## intermediate of the gas-phase ligand exchange between RhCl3 and Al(N(CH3)2)3 giving Rh(N(CH3)2)Cl2 and Al(N(CH3)2)2Cl, spin multiplicity 1, containing both the breaking and the forming bonds
ωB97M-V//ωB97X-D3(BJ) results
remark: not checked against measurements; a ground state's spin is unsure
enthalpy at 298 K relative to the separated reactants: -361.4 kJ/mol

## TiAl (P4/mmm), L1₀, uniaxial compressive stress along [001], all other stress components zero
r2SCAN meta-GGA results
volume change (at 0.8% compressive strain): -0.3 %
volume change (at 2% compressive strain): -0.7 %
volume change (at 4% compressive strain): -1.3 %
volume change (at 6% compressive strain): -1.8 %
volume change (at 8% compressive strain): -2.2 %
volume change (at 10% compressive strain): -2.6 %

## Al2SbAs (P-4m2), Pd on Al's site, an ordered alloy, with the pure elements as reservoirs
rev-vdW-DF2 with HSE06 band edges results
remark: not checked against measurements
formation energy with Fermi level in mid gap: 1.60 eV
most stable charge with Fermi level in mid gap: 0.00 e

## the reaction Ru(acac)2(CO)2* → Ru(acac)(CO)2* + acac* on Ru(0001) precovered with 13.2 Al per nm², 1.59 nm² cell, acac: acetylacetonate
harmonic transition-state theory on RPBE//rev-vdW-DF2 results
remark: the surface itself rearranges; the search may have missed a lower arrangement of the layer; may be too fast, as any rise to the separated fragments isn't counted
log10 of the forward rate constant in s⁻¹ (200 °C): 3.9
log10 of the forward rate constant in s⁻¹ (300 °C): 5.5
log10 of the forward rate constant in s⁻¹ (400 °C): 6.6
log10 of the reaction probability per collision from the gas (300 °C): -16.7

## α-quartz SiO2(0001) surface with 9.7 geminal silanols/nm², band of the O-H stretch of hydrogen-bonded OH bonded to Hf and Si (one mode per cell) at the reacting site after the step O-H* + HfCl4 → O-HfCl3* + HCl, 1.4 nm² per periodic cell
r²SCAN+rVV10 results
remark: such values missed their lab check in r2SCAN+rVV10; the product may have lower forms; rough for a hydrogen-bonded group
anharmonic wavenumber (Morse estimate): 3011 cm-1

## β-Ga2O3 (C2/m), Li on Ga's site next to Sn on Ga's site, charge 0, spin 1/2, on the Ga site with 6 O at a mean 2.00 Å and the Ga site with 6 O at a mean 2.00 Å, about C1 symmetry, nucleus: Sn with 6 O at 1.96 to 2.14 Å, part of the defect, 4.79 Å from the atom with the most spin
PBEsol on HSE06 geometries results
net spin on the atom (in its Voronoi cell): 0.000 electrons

## non-crystalline Ga-Zn oxide of metal composition Ga:Zn = 1:5, O atom (neighbours Zn at 1.92 Å (which has 4 O), Ga at 1.96 Å (5 O), Zn at 2.05 Å (4 O), Zn at 2.11 Å (4 O)), quenched structure 6, no defects, broadening of 1 eV, energy axis shifted so the ZnO peak matches experiment
r²SCAN with half a core hole results
remark: not checked against measurements; a learned potential made the glass
peak cross-section of the O K-edge absorption (1st of 3 peaks): 1.14 Mb
peak cross-section of the O K-edge absorption (2nd of 3 peaks): 1.16 Mb
peak cross-section of the O K-edge absorption (3rd of 3 peaks): 0.48 Mb

## 4H-SiC, B(C)-Be(Si), 4H polytype, charge -2, spin 1/2, on the hexagonal site of Si and the quasi-cubic site of C, about Cs symmetry, nucleus: C with 3 Si at 1.84 Å and 1 Be at 1.85 Å, 3.13 Å from the atom with the most spin
HSE06 hybrid DFT results
isotropic ¹³C hyperfine coupling a: 12.3 MHz
axial ¹³C hyperfine coupling b (A∥ = a + 2b): 2.87 MHz
net spin on the atom (in its Voronoi cell): 0.026 electrons
net s spin on the atom (in its PAW sphere): 0.002 electrons
net p spin on the atom (in its PAW sphere): 0.013 electrons